Compound & Space group & Case & Theory & Remark & Result & experimental value \\
\hline
orthorhombic Y$_3$NbO$_7$ & Cmcm & - & evGW0@r2SCAN & - & calculated lowest direct bandgap 5.175 eV & - \\
SrAg2GeS2Se2 & P1 & -2% biaxial strain in the (010) plane & evGW@r2SCAN & - & calculated lowest direct bandgap 1.350 eV & - \\
monoclinic HfTiS$_3$Se & Cm & +1.8% [001]/[010] shear strain & GW (G₀W₀@HSE06) & - & calculated lowest direct bandgap 1.193 eV & - \\
beta-BeO & - & +1% (001) biaxial strain & PBE0@PBE & - & calculated lowest direct bandgap 9.682 eV & unstrained BeO (wurtzite, P63mc): band gap = 10.5 eV (approximate value) \\
AgIn3P2Se2 & P-4m2 & - & r2SCAN & - & calculated lowest direct bandgap 0.425 eV & - \\
CaSeO3 & P21/c & -0.75% biaxial strain in the (010) plane & r2SCANh & - & calculated lowest direct bandgap 5.835 eV & - \\
orthorhombic Si$_2$CN$_4$ & Aea2 & under uniaxial strain of +0.5% in the [010] direction & PBEsol & - & calculated lowest direct bandgap 4.312 eV & - \\
trigonal In$_4$Ga$_2$Se$_5$S & P3m1 & at p = 6 GPa & HSE06+D3 & - & calculated lowest direct bandgap 1.452 eV; hole effective mass m$_h$* harmonically averaged over directions 0.273 m_0 & - \\
monoclinic Ba$_2$Ag$_2$ZrSe$_4$S & Cm & - & HSE06 & - & calculated lowest direct bandgap 1.125 eV & - \\
Ti2N2S & Cmc21 & +2% uniaxial strain along [001] & HSE06 & - & calculated lowest direct bandgap 2.276 eV & - \\
trigonal FrKCuAuTe$_2$ & P3m1 & - & HSE06 & - & calculated lowest direct bandgap 0.298 eV & - \\
ZnAl$_2$O$_4$ spinel & - & - & DD-r2SCANH & - & calculated lowest direct bandgap 7.522 eV & - \\
MnSTe & F-43m & - & PBEsol0 & doubtful & calculated lowest direct bandgap 1.123 eV & - \\
triclinic Ba$_3$PbW$_2$O$_6$F$_8$ & P1 & - & HSE06 & - & calculated lowest direct bandgap 4.911 eV & - \\
orthorhombic In$_2$Ga$_3$As$_5$ & Imm2 & - & HSE06 & - & calculated lowest direct bandgap 0.802 eV & Ga0.6In0.4As (alloy, F-43m): band gap = 0.9 eV (polycrystal, direct, n-type, extrapolated to 0 K, optical absorption) \\
rhombohedral LiLuS$_2$ & R-3m & -3% (0001) biaxial strain & DD-r2SCANH & - & calculated lowest direct bandgap 4.524 eV & - \\